When rhombohedral FrTlCl3 (francium thallium chloride) (space group R-3) is calculated with r2SCAN+rVV10, the electron effective mass m* is 0.33 m0.
We ran r2SCAN on orthorhombic Mg2TcO4 (magnesium technetium oxide) (space group Imm2) and found that its electron effective mass m* is 4.50 m0.
When monoclinic Li3CuF7 (lithium copper fluoride) (space group Cm) is calculated with r2SCAN, the electron effective mass m* is 1.60 m0.
We ran r2SCAN on monoclinic AsBaNbO6 (space group P21/c) and found that its electron effective mass m* is 10.00 m0.
When triclinic RbCu2MnCl8 (rubidium copper manganese chloride) (space group P-1) is calculated with r2SCAN+U+rVV10, the electron effective mass m* is 4.30 m0.
When monoclinic C10H8O6Pb (space group C2/c) is calculated with r2SCAN+rVV10, the electron effective mass m* is 3.30 m0.
We ran r2SCAN on tetragonal Cs4RhO5 (cesium rhodium oxide) (space group I4) and found that its electron effective mass m* is 28.00 m0.
We ran r2SCAN on orthorhombic Rb2KF3 (rubidium potassium fluoride) (space group Immm) and found that its electron effective mass m* is 0.51 m0.
When BaAuSeF (space group Cmme) is calculated with r2SCAN, the electron effective mass m* is 0.55 m0.
When monoclinic Ho5YN6 (holmium yttrium nitride) (space group C2/m) is calculated with r2SCAN, the electron effective mass m* is 0.20 m0.
We ran r2SCAN+rVV10 on monoclinic Tl2BaNb2O7 (thallium barium niobium oxide) (space group C2/m) and found that its electron effective mass m* is 0.73 m0.
When monoclinic C10H11BrClNO3 (space group P21) is calculated with r2SCAN+rVV10, the electron effective mass m* is 6.50 m0.
We ran r2SCAN+U+rVV10 on orthorhombic KFeBr3 (potassium iron bromide) (space group Pnma) and found that its electron effective mass m* is 26.00 m0.
When monoclinic Zr2TiSnO8 (zirconium titanium tin oxide) (space group P2) is calculated with r2SCAN, the electron effective mass m* is 2.50 m0.
We ran r2SCAN on ScHSe (space group P-6m2) and found that its electron effective mass m* is 0.90 m0.
When Na2CuMnCl6 (space group P1) is calculated with r2SCAN+U, the electron effective mass m* is 16.00 m0.
In the lab, CdS (P63mc) shows an electron mass of 0.21 m_e (average weighted mass). When zinc-blende cadmium monosulfide (space group F-43m) is calculated with r2SCAN, the electron effective mass m* is 0.17 m0.
When triclinic As2FeKO7 (space group P-1) is calculated with r2SCAN+U, the electron effective mass m* is 22.00 m0.
When orthorhombic uranyl dihydroxide (space group Cmce) is calculated with r2SCAN+rVV10, the electron effective mass m* is 4.40 m0.
We ran r2SCAN on triclinic Na2O7P2Pb (space group P-1) and found that its electron effective mass m* is 1.30 m0.
When trigonal NaTl3Be2F8 (sodium thallium beryllium fluoride) (space group P-3m1) is calculated with r2SCAN, the electron effective mass m* is 0.52 m0.
When orthorhombic CaAl4S7 (calcium aluminum sulfide) (space group Pmn21) is calculated with r2SCAN, the electron effective mass m* is 0.82 m0.
When tetragonal Sr4Ti3IrO12 (strontium titanium iridium oxide) (space group P4/m) is calculated with r2SCAN, the electron effective mass m* is 4.40 m0.
We ran r2SCAN on monoclinic K3GaO3 (potassium gallium oxide) (space group C2/m) and found that its electron effective mass m* is 0.45 m0.
We ran r2SCAN on monoclinic KCuPO4·H2O (space group P21/c) and found that its electron effective mass m* is 13.00 m0.
We ran r2SCAN+U on tetragonal NiTiTaO6 (nickel titanium tantalum oxide) (space group P42nm) and found that its electron effective mass m* is 12.00 m0.
When hexagonal K2Na4BiSb (potassium sodium bismuth antimonide) (space group P-6m2) is calculated with r2SCAN+rVV10, the electron effective mass m* is 0.09 m0.
We ran r2SCAN on monoclinic K2O12P4Zn (space group Cc) and found that its electron effective mass m* is 0.53 m0.
When TlOBr (space group Pmmn) is calculated with r2SCAN+rVV10, the electron effective mass m* is 0.21 m0.
When tetragonal CuFeO5RaY (space group P4mm) is calculated with r2SCAN+U, the electron effective mass m* is 0.95 m0.
We ran r2SCAN+U+rVV10 on monoclinic RbPbMnCl5 (rubidium lead manganese chloride) (space group C2/c) and found that its electron effective mass m* is 2.30 m0.
We ran r2SCAN on trigonal Na6OPo2 (space group P-3m1) and found that its electron effective mass m* is 0.17 m0.